Formula & Space group & System & experimental value & Method & Remark & Result \\
\hline
hexagonal MoMnP₂ & P6₃/mmc, hexagonal & neutral Mn(P) defect, 32 atoms/cell & - & PBEsol+DMFT & - & largest local d moment surviving at long times in the paramagnet 2.226 μB; largest equal-time local magnetic moment of any d shell 2.724 μB \\
hexagonal In₃FeSc₃Ge₂ & P6̄2m, hexagonal & (101̄0) slab, t_film = 18.3 Å & - & HSE06 & - & E_vac − EF 3.4 eV \\
Cu7Zn2 & P-62m & neutral Cu vacancy (12-fold site), 27-atom cell & - & PBEsol+D3(BJ) & - & D(E) averaged from about 0.4 eV below to about 0.4 eV above EF 0.292 states/eV per atom \\
orthorhombic ordered Ga₀.₇₅Al₀.₂₅P & C222₁, orthorhombic & In(Al) defect, 1 out of 8 & - & vdW-DF-C09 & doubtful: it includes the strain energy of another functional's geometry & ΔE_sub 1.0 eV \\
hexagonal delafossite CuScO₂ & - & - & CuScO2 (phase not stated): optical gap = 3.3 eV & DD-PBE0 & - & calculated largest gap near EF 3.728 eV; calculated HOMO-LUMO energy gap ΔEHL 3.728 eV \\
trigonal Al₉Ga₁₄InN₁₅P₉ & P31m, trigonal & - & - & HSE06 & - & D(E) averaged from about 0.4 eV below to about 0.4 eV above EF 0.042 states/eV per atom \\
orthorhombic Zn₆AgPt₅ & Cmmm, orthorhombic & (010) slab, t_film = 18.0 Å & - & HSE06 & - & calculated E_gap 0.0 eV \\
hexagonal Co₇Rh₃ & P6̄m2, hexagonal & - & - & GGA-PBEsol & - & bulk modulus B 245 GPa \\
monoclinic Sn₃InPt₂Sr₂ & Cm, monoclinic & (010) slab, t_film = 11.1 Å & - & r²SCAN+SOC & - & E_vac − EF 3.9 eV \\
monoclinic AuIrTi & C2/m, monoclinic & (100) slab, t_film = 8.7 Å & - & GGA-PBEsol & - & E_vac − EF 4.8 eV \\
tetragonal Sn₆Ru₄Sc & I4̄2m, tetragonal & - & - & BEEF-vdW & - & D(E) averaged from about 0.4 eV below to about 0.4 eV above EF 0.598 states/eV per atom \\
orthorhombic SmSeO₃Cl & Pnma, orthorhombic & (010) slab, t_film = 3.6 Å & - & HLE17 & - & maximum atom-resolved spin moment 5.184 μB \\
YPd2Si2 & - & (100) film, about 8 Å thick, with Ni for the outermost Pd & - & r²SCAN & doubtful & D(E) averaged from about 0.2 eV below to about 0.2 eV above EF 0.522 states/eV per atom \\
tetragonal BiInMg₂ & P4/mmm, tetragonal & P(Bi) defect, 1 out of 8 & - & r²SCAN & - & lattice constant a 4.845 Å; unit-cell parameter c 4.158 Å; average distance from the dopant site to its 12 nearest neighbors 3.114 Å; change in cell volume per atom -2.052 % \\
pyrochlore-type scandium pyrosilicate & - & - & - & r²SCAN & doubtful: two programs disagree under PBEsol & k (193 nm) 0.998 \\
trigonal Mo₂WS₃Se₃ & P3m1, trigonal & - & - & rVV10 & - & calculated largest gap near EF 0.699 eV; calculated HOMO-LUMO energy gap ΔEHL 0.699 eV \\
hexagonal barium ruthenium trioxide & P6₃mc, hexagonal & F(O) defect, x_F = 8.33% & - & r²SCAN & doubtful: the cells may differ in a second way, such as a distortion that only some of them made, so their differences needn't come from the stated change & lattice constant a 5.753 Å; unit-cell parameter c 5.111 Å; change in cell volume per atom -0.003 % \\
monoclinic WTaSi₂C₄ & Cm, monoclinic & - & - & GGA-PBEsol & - & lattice constant a 5.436 Å; b-axis length 3.139 Å; unit-cell parameter c 11.04 Å; density ρ 8.271 g/cm3; average nearest-neighbor distance ⟨dNN⟩ 1.939 Å; mean interatomic distance between tantalum and its 4 nearest neighbouring atoms 2.053 Å \\
Au₃Pt & - & (110) surface slab, ~8 Å thick ({100} of the parent cubic lattice), outermost Au replaced by Ag & - & GGA-PBEsol & - & E_vac − EF 4.7 eV \\
ε-tricobalt nitride & - & As(N) defect, 1 out of 6 & - & GGA-PBEsol & - & ΔE_sub 2.3 eV \\
monoclinic W₃Ta₄Ti₄ & C2/m, monoclinic & - & - & GGA-PBEsol & - & frequency of the lowest Γ-point optical mode (negative values denote imaginary frequencies) 42.81 1/cm \\
tetragonal Co₃Fe & I4/mmm, tetragonal & - & - & PBEsol+DMFT & - & calculated E_gap 0.0 eV \\
HfTiGe2Se8 & I-4 & - & - & HSE06 & doubtful: it includes the strain energy of another functional's geometry & E_form -0.6 eV/atom \\
orthorhombic NiCo₄Fe₃B₄ & Cmm2, orthorhombic & - & - & HSE06 & - & D(E) averaged from about 0.4 eV below to about 0.4 eV above EF 0.227 states/eV per atom; DOS spin polarization near EF -4.43 %; maximum atom-resolved spin moment 2.938 μB \\
ScSbSe & - & (110) surface slab, with a thickness of about 11 Å, orientation given in the ordered crystal's own axes & - & HSE06 & - & D(E) averaged from about 0.2 eV below to about 0.2 eV above EF 0.318 states/eV per atom \\
Hg2ZnCdS4 & Cm & - & - & PET-OMat-S (machine-learned potential) & - & bulk modulus B 54 GPa \\
trigonal Hf₂ScBa₃O₉ & P3̄m1, trigonal & neutral v(Hf) defect, 30 atoms/cell & - & r²SCAN & - & D(E) averaged from about 0.4 eV below to about 0.4 eV above EF 0.959 states/eV per atom \\
orthorhombic Fe₃N₂ & Pnma, orthorhombic & (001) slab, t_film = 11.0 Å & - & GGA-PBEsol & - & surface energy γ 2.1 J/m^2 \\
CaRh2Al2 & P4/nmm & (100) surface, 8.5 Å film & - & LDA & - & E_vac − EF 3.8 eV \\
orthorhombic bismuth vanadium tetraoxide & Pnna, orthorhombic & neutral Oᵢ defect, 48-atom supercell, referenced to the pure elements & - & r²SCAN & - & E_form 1.4 eV \\
Ta3W5C3N5 & Pm & neutral N vacancy (site 1 of 5), 32-atom cell & - & GGA-PBEsol & - & D(E) averaged from about 0.4 eV below to about 0.4 eV above EF 0.466 states/eV per atom \\
tetragonal Ga₃RhSr & I4mm, tetragonal & neutral v(Ga) defect (5-fold site), 25-atom supercell, referenced to the pure elements & - & HSE06 & doubtful: it includes the strain energy of another functional's geometry & E_form 1.5 eV \\